DFT results

The (11-20) surface of FeCoNi3 (R3m) (4.9 Å slab) was studied in r²SCAN, where its work function equals 4.36 eV. Within HSE12, the (101) surface of Ag9Cu (P4/m) (10.1 Å slab) is found to have a work function of 3.90 eV. Within r2SCAN+SOC, the (001) surface of TaRu2 (I4_1/amd) (6.0 Å slab) is found to have a work function of 4.95 eV. Within r²SCAN, the (001) surface of Au3Sn2Ge2 (C2/m) (6.2 Å film) is found to have a work function of 4.32 eV. The (001) surface of MgHfSb (P4/nmm) (22.0 Å slab) was studied in HSE12, where its work function equals 3.94 eV. The (100) surface of CaIrB (C2/m) (10.4 Å slab) was studied in PBEsol, where its work function equals 4.15 eV. The (110) surface of Ti5WMn4 (P4/mmm) (4.2 Å slab) was studied in PBEsol, where its work function equals 4.07 eV. Within r²SCAN, the (110) surface of La8Ag2Al (C2/m) (14.8 Å slab) is found to have a work function of 2.72 eV.